First-principles data

[r2SCAN on rescaled PBEsol geometries] Fe in Im-3m, cleavage fracture on a (100) plane decorated with Al_Fe substitutional defects, Γ_Al = 3.22 nm⁻² (1 per 4 primitive 2D cells), cell charge q = 0, cleaved between atomic planes spaced by 1.39 Å (remark: not checked against measurements): change in the rigid work of separation per Al atom (from the pure crystal's) = -0.34 eV, peak traction (in rigid separation, estimated at PBEsol's peak opening) = 29.6 GPa, relative change in the peak traction (from the pure crystal's, estimated at PBEsol's peak opening) = -8.3 %
[r²SCAN] Ru in P6_3/mmc, cleavage fracture on a (0001) plane decorated with Al_Ru substitutional defects, Γ_Al = 5.26 nm⁻² (1 per 3 primitive 2D cells), cell charge q = 0, cleaved between atomic planes spaced by 2.13 Å (remark: not checked against measurements): change in the rigid work of separation per Al atom (from the pure crystal's) = -1.11 eV, peak traction (in rigid separation) = 35.5 GPa, relative change in the peak traction (from the pure crystal's) = -10.4 %
[r²SCAN] Mo in Im-3m, cleavage fracture on a (100) plane decorated with Al_Mo substitutional defects, Γ_Al = 2.52 nm⁻² (1 per 4 primitive 2D cells), cell charge q = 0, cleaved between atomic planes spaced by 1.58 Å (remark: not checked against measurements; r2SCAN probably overstates the clean faces' magnetism): change in the rigid work of separation per Al atom (from the pure crystal's) = -1.52 eV, peak traction (in rigid separation) = 40.7 GPa, relative change in the peak traction (from the pure crystal's) = -5.0 %
[r2SCAN+rVV10 on r2SCAN geometries] Cu in Fm-3m, cleavage fracture on a (111) plane decorated with Al_Cu substitutional defects, Γ_Al = 2.01 nm⁻² (1 per 9 primitive 2D cells), cell charge q = 0, cleaved between atomic planes spaced by 2.06 Å (remark: not checked against measurements): change in the rigid work of separation per Al atom (from the pure crystal's) = -0.21 eV, peak traction (in rigid separation, estimated at r2SCAN's peak opening) = 23.9 GPa, relative change in the peak traction (from the pure crystal's, estimated at r2SCAN's peak opening) = -0.7 %